Computed values

DFT (r2SCAN) predicts that Cu2CdSiTe2S2 in Fmm2, No. 42 has a cell volume per atom of 23.3 Å^3/atom.
DFT (r2SCAN) gives Ho5In2Te2 in Cmce, No. 64 (remark: 4f moments left out) a largest local moment of 0.32 μB, a spontaneous magnetization of 0.14 T, an absolute DOS spin polarization at EF of 70 % and a min(E_non-FM) − EFM of 13 meV per magnetic atom.
DFT (r2SCAN) predicts that Li2SrTa2O7 in I4/mmm, No. 139 has a ΔEf of -3.05 eV per atom.
hybrid DFT (HSE06) gives CuZn2AlO4 in I-42m, No. 121 a calculated direct band gap of 1.34 eV.
r²SCAN+rVV10 gives K2SiSe3 in P-1, No. 2 a cell volume per atom of 30.0 Å^3/atom.
r²SCAN+rVV10 gives MAX-phase Ti2GaN a ΔEf of -1.37 eV per atom.
r²SCAN's bands with HSE06's correction to the gap (with spin-orbit coupling) gives Rb3AuPb4 in Pmmn, No. 59 (temperature: 300, doping: 20) a calculated band gap with SOC (negative for band overlap) of 0.71 eV.
DFT (r2SCAN) predicts that Mn2RuSn3 in Cmmm has a largest local moment of 3.56 μB, a spontaneous magnetization of 0.00 T, an absolute DOS spin polarization at EF of 0.00 % and a min(E_non-FM) − EFM of -54 meV per magnetic atom.
DFT (r2SCAN) gives BaSr3Sn4O12 in Pm, No. 6 a bulk modulus B of 160 GPa.
r²SCAN+rVV10 gives BiRuTe in P21/c, No. 14 a crystal density of 10.39 g cm⁻³, an energy relative to the most stable decomposition products of -29 meV per atom and an E_coh per atom of 4.15 eV per atom.
DFT (r2SCAN) predicts that KSmF4 in Pnma, No. 62 has a self-trapped hole (STH) level above Ev of 4.35 eV, a self-trapping energy for holes of 1.77 eV and a self-trapped hole (STH) migration energy of 0.447 eV.
hybrid DFT (HSE06) gives Pb2TmSbO6 in R-3 a cell volume per atom of 14.1 Å^3/atom.
r²SCAN+rVV10 predicts that a (011) slab of LaNi3B in Imma, No. 74 (treated as non-magnetic) has a surface energy σ of 1.65 J m⁻².
DFT (r2SCAN) predicts that a v_O^{×} center in perovskite InCrO3 has a change in net magnetic moment per vacancy of 0.00 μB.
r²SCAN (on a learned potential's structures, which DFT didn't relax again where its forces were small, with any size correction from that potential's own relaxations) predicts that HoAsO4 in I41/amd has a lowest energy barrier for long-range migration of interstitial Cu of 0.008 eV.
DFT (r2SCAN) gives Mg3BN3 in P4/mmm a magnetic moment per atom of 0.00 μB per atom.